Computed values

crystal & case & method & remark & relative energy E$_{rel}$ vs. the P63mc (form 1) polymorph [meV atom⁻¹] \\
\hline
8H-silicon carbide & P63mc starting geometry (form 2) & LDA & doubtful: it includes the strain energy of another functional's geometry & 0.17 \\